DFT results

compound  symmetry  theory  ΔE_f [eV/atom]
Zr₂Se  P6₃/mmc, #194  vdW-DF3-opt1  -0.94
Ir2PtZn4  Cmmm  DFT (r2SCAN)  -0.33